Task: estimate the r²SCAN+DMFT at 600 K with a fixed double counting, paramagnetic result for Hf₆Nb₂Mn₁₁ (P-6m2) (double counting: fixed, bands: r2scan, kelvin: 600).
Answer: paramagnet's gap by DMFT 0.0 eV and largest instantaneous local moment along one axis by DMFT 2.29 μB

Task: estimate the r²SCAN+DMFT at 600 K with a fixed double counting, paramagnetic result for ScMnAu₄ (P4/mmm) (double counting: fixed, bands: r2scan, kelvin: 600).
Answer: paramagnet's gap by DMFT 0.0 eV, paramagnet's largest lasting local moment along one axis by DMFT 3.81 μB and largest instantaneous local moment along one axis by DMFT 3.92 μB

Q: What does r²SCAN+DMFT at 600 K with a fixed double counting, paramagnetic give for GdTi₄Fe₅ (P4/mmm) (double counting: fixed, bands: r2scan, kelvin: 600)?
A: The paramagnet's gap by DMFT is 0.0 eV, the mass enhancement by DMFT is 1.20, the electronic heat capacity coefficient γ by DMFT, per formula unit is 9.4 mJ/(mol K²), the paramagnet's largest lasting local moment along one axis by DMFT is 0.20 μB and the largest instantaneous local moment along one axis by DMFT is 1.67 μB.

Task: estimate the r²SCAN+DMFT at 600 K with a fixed double counting, paramagnetic result for Rb₆Ti₇Te₁₄ (R3).
Answer: paramagnet's gap by DMFT 0.0 eV, largest instantaneous local moment along one axis by DMFT 1.58 μB and paramagnet's largest lasting local moment along one axis by DMFT 0.69 μB